Calculated properties

* ZnInGaO$_4$ (No. 160), point defect Hf$_{Ga}$: r2SCAN distance from the Hf atom to its nearest neighbour, O (charge +1) 1.97 Å, displacement of the Hf atom from the lattice site (charge +1) 0.01 Å
* gas-phase dissociation GaCl3(thf) → GaCl2(thf) + Cl, thf: tetrahydrofuran: r2SCAN-D4//ωB97X-D3(BJ) (remark: not checked against measurements) bond dissociation energy at 0 K 4.44 eV
* Al$_{3}$Ti (titanium trialuminide) (#139), Cl at the Al position, Wyckoff position 2b (Al), D0_22 phase: r2SCAN relaxation volume (256-site supercell) 2.3 Å³, distance from the defect atom to the nearest Ti atom 2.55 Å, Bader charge of the Cl defect atom -1.00 e
* bare Si(100) slab with p(2×2) dimer buckling, C atom (in CHO2; bonded to H and 2 O) of reacted HCOOH (split into CHO2 (on Si) and H (on Si)), coverage 0.85 per nm²: HSE06 ΔSCF on r2SCAN+rVV10 geometries (remark: other products may be lower; less sure, as electrons probably drifted into a level that the hole pulls down) core-level C 1s binding energy (from the vacuum level of the adsorbate-free surface, calibrated to one measured line) 293.33 eV
* amorphous In-Ga-Zn-O (In:Ga:Zn = 2:1:1), O atom (bonded to 2 In and 1 Ga; 3.99 Å from the defect) at an O vacancy (charge +2; the missing O was bonded to 4 In; nearest metals In at 2.1 Å, In at 2.5 Å, In at 2.6 Å, In at 2.7 Å and Zn at 3.6 Å): HSE06 on r2SCAN geometries (remark: such values missed their lab check; a learned potential made the glass) quadrupole coupling C_Q of ¹⁷O 5.14 MHz
* Ru$_2$Al$_3$ (No. 139), point defect Al$_{i}$: PBEsol (remark: not checked against measurements; uses lower magnetic states in which it wasn't relaxed) effective formation energy (stoichiometric crystal at 300 °C) 5.14 eV
* GaN (space group P63mc) doped with 2.7×10²¹ cm⁻³ O (6.25% of the N sublattice), periodic array of neutral dopants, at the undoped r2SCAN lattice, no spin-orbit coupling: HSE06 on r2SCAN geometries (remark: not checked against measurements) Fermi level above the conduction band edge (undoped host with as many electrons in jellium) 1.992 eV
* the gas-phase dissociation IrOBr2⁺ → IrOBr + Br⁺: ωB97M-V//ωB97X-D3(BJ) (remark: not checked against measurements; includes a large, rough spin-orbit shift) dissociation energy at 0 K 4.72 eV
* a-In-Ga-O (cation ratio In:Ga = 3:1), O atom (bonded to 3 In and 1 Ga; 3.30 Å from the defect) at an O vacancy (charge +2; the missing O was bonded to 3 In; nearest metals In at 2.3 Å, In at 2.4 Å, In at 2.5 Å, In at 2.8 Å and Ga at 3.7 Å): HSE06 on r2SCAN geometries (remark: such values missed their lab check; a learned potential made the glass) quadrupole coupling C_Q of ¹⁷O -2.10 MHz
* MeNH2 adsorbed on bare CoSi2(111), ending in a Si-Co-Si trilayer, coverage 0.91 per nm², intact: RPBE shortest bond from adsorbate N to surface Si 2.02 Å
* the first intermediate in the aqueous cleavage of the Si-Ge bond of Si(GeH3)(OH)2-GeH3 (a cluster model of SiGe) by HF2⁻, 3 further explicit waters, etchant at 1 mol/L, associative path; at this point: adduct: ωB97M-V/SMD//B3LYP-D4 Si-Ge Wiberg bond order (bond to the leaving group) 0.87, intrinsic atomic orbital charge on the central Si 1.24 e, intrinsic atomic orbital charge on the leaving Ge 0.11 e, Si-F Wiberg bond order (new bond) 0.40
* layered hexagonal phase of Al$_{0.75}$Sc$_{0.25}$N with a boron cation fraction of 8.33%, constrained to stay flat, clamped to the wurtzite phase's (0001) plane at +3% biaxial strain, one quasi-random Al32Sc12B4N48 cell: r2SCAN+rVV10 effective coordination number of N 3.5, mean bond length of N 1.875 Å